First-principles data

Within r2SCAN+rVV10, Lu/Ta co-substituted Pca2₁ HfO2 (Lu on 12.5% of cation sites, Ta on 12.5% of cation sites) (no applied stress, one quasirandom Hf24Lu4Ta4O64 supercell, single-domain homogeneous reversal, Pbcm-mediated, O crossing from one side of the cation planes to the other) is found to have a volume per cation site (at the transition state) of 32.54 Å³ and a calculated band gap (at the transition state) of 3.98 eV. the polar Pca2₁ phase of HfO2 with 12.5 cat.% Ce (relaxed lattice parameters and positions (zero stress), one Hf28Ce4O64 SQS, no configurational averaging) was studied in r2SCAN+rVV10, where its volume per cation site equals 34.13 Å³ and its mean polar displacement of the anions from their fluorite sites equals 0.268 Å. Within r2SCAN+rVV10, wurtzite-structure ZnO with 4.17% cation-site occupancy by germanium and 4.17% charge-compensating metal-site vacancies (relaxed lattice parameters and positions (zero stress), one Zn44Ge2O48 SQS, no configurational averaging) is found to have a volume per cation site of 23.35 Å³, a c/a ratio of 1.608 and a mean internal parameter u of 0.3813. Within r2SCAN+rVV10, polar orthorhombic (Pca21) HfO2 with Si on 3.12% of the cation sites and uncompensated vacancies on 3.12% of the O sites (stress-free, one quasi-random Hf31SiO62 cell, uniform polarization reversal with oxygen crossing the cation planes, through Pbcm) is found to have a volume per cation site (at the transition state) of 31.82 Å³ and a calculated band gap (at the transition state) of 1.56 eV. Within r2SCAN+rVV10, monoclinic P21/c Hf0.5Zr0.5O2 with 6.25% cation-site Y doping and 1.56% of O sites vacant for charge compensation (epitaxially strained to the (001) plane of the polar phase at +2% biaxial strain, in its own lowest-energy orientation, single Hf15Zr15Y2O63 SQS) is found to have a volume per cation site of 35.23 Å³ and a mean in-plane stress (positive if tensile) of 0.0 GPa. Within r2SCAN+rVV10, Pca2₁ ZrO2 ((111) growth plane, +3% biaxial strain) is found to have a volume per cation site of 35.05 Å³, a mean polar displacement of the anions from their fluorite sites of 0.239 Å and a mean in-plane stress (positive if tensile) of 8.2 GPa. Within r2SCAN+rVV10, Pca2₁ Hf0.5Zr0.5O2 ((001) epitaxial film, biaxial strain of -1%, alloy modelled by one Hf16Zr16O64 SQS, spatially uniform switching by oxygen transit through the metal planes, via Pbcm) is found to have a volume per cation site (at the transition state) of 32.40 Å³ and a calculated band gap (at the transition state) of 4.66 eV. antipolar Pbca-HfO2 with 9.38% of the host cations replaced by nickel and 4.69% of the oxygen sites left vacant to compensate (relaxed lattice parameters and positions (zero stress), one Hf29Ni3O61 SQS, no configurational averaging) was studied in r2SCAN+rVV10 (remark: an electronic state is unsure), where its volume per cation site equals 32.72 Å³ and its net spin moment of the cell (from a start with parallel spins) equals 6 μB. Within r2SCAN+rVV10, gadolinium-doped GaN, hexagonal BN-like polymorph with planarity enforced, 8.33% cation-site doping (-2% biaxial strain relative to the wurtzite phase's (0001) plane, one Ga44Gd4N48 SQS cell) is found to have a volume per cation site of 24.59 Å³, a c/a ratio of 1.782 and a mean in-plane stress (positive if tensile) of -16.6 GPa. Within r2SCAN+rVV10, Pca2₁ HfO2 ((101) epitaxial film, +2% biaxial strain, polarization reversal of 32 formula units along the lowest path found without constraints) is found to have a volume per cation site (at the transition state) of 33.92 Å³ and a calculated band gap (at the transition state) of 4.89 eV. Within r2SCAN+rVV10, polar Pca2₁ ZrO2 containing Sr on 3.12% of cation sites together with compensating O-site vacancies on 1.56% of O sites ((001) epitaxial film, 0% biaxial strain, alloy modeled by one Zr31SrO63 SQS) is found to have a volume per cation site of 34.15 Å³, a mean polar displacement of the anions from their fluorite sites of 0.282 Å and a mean in-plane stress (positive if tensile) of 0.0 GPa. Within r2SCAN+rVV10, polar orthorhombic (Pca21) HfO2 with Er on 6.25% of the cation sites and compensating vacancies on 1.56% of the O sites (stress-free, one quasi-random Hf30Er2O63 cell, uniform polarization reversal with oxygen crossing the cation planes, through Pbcm) (remark: 4f levels left out) is found to have a volume per cation site (at the transition state) of 32.72 Å³ and a calculated band gap (at the transition state) of 3.72 eV. Within r2SCAN+rVV10, wurtzite GaN with Zn on 2.08% of the cation sites and O on 2.08% of the anion sites (stress-free, one quasi-random Ga47ZnN47O cell) is found to have a volume per cation site of 22.64 Å³, a c/a ratio of 1.629 and a mean internal parameter u of 0.3766. Within r2SCAN+rVV10, Lu/Ta co-substituted Pca2₁ HfO2 (Lu on 6.25% of cation sites, Ta on 6.25% of cation sites) (fully relaxed, one Hf28Lu2Ta2O64 SQS, lowest unconstrained polarization switching pathway found for 32 f.u.) is found to have a volume per cation site (at the transition state) of 32.90 Å³ and a calculated band gap (at the transition state) of 4.15 eV. Within r2SCAN+rVV10, Mg and Zr co-doped wurtzite AlN (12.5% and 12.5% of cation sites, respectively) (fully relaxed, one Al36Mg6Zr6N48 SQS, lowest unconstrained polarization switching pathway found for 48 f.u.) is found to have a volume per cation site (at the transition state) of 22.76 Å³, a c/a ratio (at the transition state) of 1.573 and a calculated band gap (at the transition state) of 2.54 eV. Within r2SCAN+rVV10, polar orthorhombic (Pca21) ZrO2 with 6.25% Si on the cation sites, the dopants filling adjacent cation planes in turn, normal to the b axis (stress-free Zr30Si2O64 supercell, uniform polarization switching through the Pbcm phase, oxygen passing through the cation planes) is found to have a volume per cation site (at the transition state) of 33.09 Å³ and a calculated band gap (at the transition state) of 4.01 eV. Ca and Hf co-doped wurtzite GaN (16.7% and 16.7% of cation sites, respectively) ((0001) epitaxial film, +2% biaxial strain, alloy modeled by one Ga32Ca8Hf8N48 SQS) was studied in r2SCAN+rVV10, where its volume per cation site equals 26.14 Å³, its c/a ratio equals 1.516, its mean internal parameter u equals 0.3948 and its mean in-plane stress (positive if tensile) equals 4.9 GPa. Pbcn-phase HfO2 with Sn substituting 25% of the cations (relaxed lattice parameters and positions (zero stress), one Hf24Sn8O64 SQS, no configurational averaging) was studied in r2SCAN+rVV10, where its volume per cation site equals 36.18 Å³. Within r2SCAN+rVV10, Y/Ta co-substituted Pca2₁ ZrO2 (Y on 6.25% of cation sites, Ta on 6.25% of cation sites) ((001) epitaxial film, +2% biaxial strain, alloy modeled by one Zr28Y2Ta2O64 SQS) is found to have a volume per cation site of 35.00 Å³, a mean polar displacement of the anions from their fluorite sites of 0.258 Å and a mean in-plane stress (positive if tensile) of 7.7 GPa. Within r2SCAN+rVV10, magnesium-doped wurtzite ZnO (33.3% of cation sites) (relaxed lattice parameters and positions (zero stress), one Zn32Mg16O48 SQS, no configurational averaging) is found to have a volume per cation site of 23.43 Å³, a c/a ratio of 1.592 and a mean internal parameter u of 0.3832. Within r2SCAN+rVV10, Al/Ta co-substituted Pca2₁ ZrO2 (Al on 6.25% of cation sites, Ta on 6.25% of cation sites) (stress-free, one Zr28Al2Ta2O64 SQS, homogeneous ferroelectric reversal along the tetragonal-mediated path) is found to have a volume per cation site (at the transition state) of 33.68 Å³ and a calculated band gap (at the transition state) of 4.29 eV. polar orthorhombic (Pca21) ZrO2 with 12.5% Ge on the cation sites, the dopants clustered on neighbouring sites (Zr28Ge4O64 cell, zero applied stress, homogeneous P reversal with polar → spacer and spacer → polar layer transformation) was studied in r2SCAN+rVV10, where its volume per cation site (at the transition state) equals 33.49 Å³ and its calculated band gap (at the transition state) equals 4.28 eV. the polar Pca2₁ phase of Hf0.5Zr0.5O2 with 18.8 cat.% Sn (stress-free, one Hf13Zr13Sn6O64 SQS, homogeneous ferroelectric reversal along the tetragonal-mediated path) was studied in r2SCAN+rVV10, where its volume per cation site (at the transition state) equals 33.81 Å³ and its calculated band gap (at the transition state) equals 4.33 eV. Within r2SCAN+rVV10, Li and Hf co-doped wurtzite AlN (4.17% and 8.33% of cation sites, respectively) (relaxed lattice parameters and positions (zero stress), one Al42Hf4Li2N48 SQS, no configurational averaging) is found to have a volume per cation site of 21.50 Å³, a c/a ratio of 1.586 and a mean internal parameter u of 0.3842. lutetium-doped wurtzite AlN (8.33% of cation sites) (ε = -2% (biaxial), (0001) film, Al44Lu4N48 SQS supercell, collective wurtzite-to-wurtzite inversion via the layered-hexagonal geometry) was studied in r2SCAN+rVV10, where its volume per cation site (at the transition state) equals 19.08 Å³, its c/a ratio (at the transition state) equals 1.488 and its calculated band gap (at the transition state) equals 3.36 eV. indium-doped Al0.75Sc0.25N, hexagonal BN-like polymorph with planarity enforced, 4.17% cation-site doping (relaxed lattice parameters and positions (zero stress), one Al34Sc12In2N48 SQS, no configurational averaging) was studied in r2SCAN+rVV10, where its volume per cation site equals 21.62 Å³ and its c/a ratio equals 1.258. Pbcn-phase HfO2 with Ti substituting 37.5% of the cations (relaxed lattice parameters and positions (zero stress), one Hf20Ti12O64 SQS, no configurational averaging) was studied in r2SCAN+rVV10, where its volume per cation site equals 34.16 Å³. Ga/Ta co-substituted Pca2₁ Hf0.5Zr0.5O2 (Ga on 12.5% of cation sites, Ta on 12.5% of cation sites) (no applied stress, one quasirandom Hf12Zr12Ga4Ta4O64 supercell, single-domain homogeneous reversal, Pbcm-mediated, O crossing from one side of the cation planes to the other) was studied in r2SCAN+rVV10, where its volume per cation site (at the transition state) equals 31.91 Å³ and its calculated band gap (at the transition state) equals 3.97 eV. Within r2SCAN+rVV10, wurtzite AlN with Be on 8.33% of the cation sites and Si on 8.33% of the cation sites (stress-free, one quasi-random Al40Be4Si4N48 cell) is found to have a volume per cation site of 20.10 Å³, a c/a ratio of 1.603 and a mean internal parameter u of 0.3818. polar Pca2₁ Hf0.5Zr0.5O2 containing Ca on 3.12% of cation sites together with compensating O-site vacancies on 1.56% of O sites ((111) epitaxial film, biaxial strain of +3%, alloy modelled by one Zr16Hf15CaO63 SQS, spatially uniform switching by oxygen transit through the metal planes, via Pbcm) was studied in r2SCAN+rVV10, where its volume per cation site (at the transition state) equals 34.30 Å³ and its calculated band gap (at the transition state) equals 3.94 eV. Within r2SCAN+rVV10, Ca and Hf co-doped wurtzite GaN (16.7% and 16.7% of cation sites, respectively) (stress-free, single Ga32Ca8Hf8N48 special quasirandom structure, collective polarization reversal through the hexagonal-BN-like intermediate) is found to have a volume per cation site (at the transition state) of 24.68 Å³, a c/a ratio (at the transition state) of 1.333 and a calculated band gap (at the transition state) of 1.57 eV. wurtzite-structure GaN with 12.5% cation-site occupancy by germanium and 4.17% charge-compensating metal-site vacancies (stress-free, single Ga40Ge6N48 special quasirandom structure, collective polarization reversal through the hexagonal-BN-like intermediate) was studied in r2SCAN+rVV10, where its volume per cation site (at the transition state) equals 22.01 Å³, its c/a ratio (at the transition state) equals 1.432 and its calculated band gap (at the transition state) equals 1.64 eV.